- TbS in Fm-3m: r²SCAN one-dimensional rms displacement of Tb atoms at 0 K 0.035 Å, one-dimensional rms displacement of S atoms at 0 K 0.047 Å
- CuInS2 in #33: r2SCAN + spin-orbit coupling (remark: The undoped crystal's own electrons and holes change the coefficient by 10 μV/K or more up to 10¹⁹ per cm³ at 600 K and up to 10²⁰ at 900 K, and the second set's often at heavier doping and lower temperature too. Those values, of which some even have their sign reversed, hang on the gap, and on giving electrons and holes the same relaxation time. r2SCAN usually makes a gap too narrow. HSE06 gives these bands a gap of 1.21 eV) undoped c-axis Seebeck coefficient at 300 K -574 μV K⁻¹, undoped c-axis Seebeck coefficient at 600 K -276 μV K⁻¹, undoped c-axis Seebeck coefficient at 900 K -186 μV K⁻¹
- CaCuF6 in #2: r2SCAN and HSE06 static k value 8.5
- Ag2S2SeSn in #36, conduction electrons: HSE06 + spin-orbit coupling Seebeck coefficient (1e+18 cm⁻³ doping, 300 K) -250 μV K⁻¹, Seebeck coefficient (1e+19 cm⁻³ doping, 300 K) -93 μV K⁻¹, Seebeck coefficient (1e+20 cm⁻³ doping, 300 K) -26 μV K⁻¹
- CoRb2S2 in #72: r2SCAN+rVV10 and HSE06 static k value 6.8
- LiSmGe in P-62m, electrons: r2SCAN + spin-orbit coupling (remark: The undoped crystal's own electrons and holes change the coefficient by 10 μV/K or more up to 10¹⁹ per cm³ at 300 K, up to 10²⁰ at 600 K and up to 10²⁰ at 900 K, and the second set's often at heavier doping and lower temperature too. Those values hang on the overlap, and on giving electrons and holes the same relaxation time. r2SCAN can close a real gap. In the DFT code and without spin-orbit coupling, HSE06 gives these bands no gap) Seebeck coefficient (1e+18 cm⁻³ doping, 900 K) -33 μV K⁻¹, Seebeck coefficient (1e+19 cm⁻³ doping, 900 K) -37 μV K⁻¹, Seebeck coefficient (1e+20 cm⁻³ doping, 900 K) -60 μV K⁻¹, Seebeck coefficient (1e+21 cm⁻³ doping, 900 K) -38 μV K⁻¹
- β-O9P2Zr2, hole carriers: r2SCAN + spin-orbit coupling highest power factor normalised by the relaxation time at 300 K 10 ×10¹⁰ W/(m K² s), highest power factor normalised by the relaxation time at 600 K 19 ×10¹⁰ W/(m K² s), highest power factor normalised by the relaxation time at 900 K 21 ×10¹⁰ W/(m K² s)
- RaFe2Se4 in I4/m, at 300 K: r2SCAN+rVV10 phonon frequency at 50% of cumulative κ_lat (grain size 100 nm) 87 1/cm, phonon frequency at 90% of cumulative κ_lat (grain size 100 nm) 275 1/cm